| formula | symmetry | functional | avg. Bader vol. (Ca) [Å3] | avg. Bader vol. (Ga) [Å3] | avg. Bader vol. (Ge) [Å3] | avg. Bader vol. (As) [Å3] |
|---|---|---|---|---|---|---|
| Ca2GaGeAs | P21/m | r2SCAN+rVV10 | 15.2 | 23.2 | 38.6 | 35.3 |